Simulation summary

1. Fe2CoPt (I-4m2): BEEF-vdW theoretical E_gap 0.00 eV
2. GeTe (Fmmm): HISS theoretical E_gap 0.00 eV; vs experiment: GeTe (amorphous): optical gap = 0.7 eV (amorphous)
3. AuAg4 (I4/mmm), (110) surface, 8.1 Å film: hybrid DFT (HSE06) theoretical E_gap 0.00 eV
4. monoclinic Sr₃Al₂Sn₄ (C2/m), (010) face, 4.5 Å film: DFT (r2SCAN) (remark: doubtful: the gap is so narrow that the bands may be crossed or inverted) theoretical E_gap 0.08 eV
5. tetragonal Ti₂TaSi₂ (P4/mbm), (101) face, 9.0 Å film: AM05 theoretical E_gap 0.00 eV
6. ScCo2Ga3 (Cmcm): hybrid DFT (HSE06) theoretical E_gap 0.00 eV
7. orthorhombic Ba₂TiS₃Se (Immm), (010) face, 7.3 Å film: DFT (PBEsol) (remark: doubtful: the gap is so narrow that the bands may be crossed or inverted) theoretical E_gap 0.06 eV
8. monoclinic MgRuGa₂ (P2₁/c), (010) face, 11.1 Å film: BEEF-vdW theoretical E_gap 0.00 eV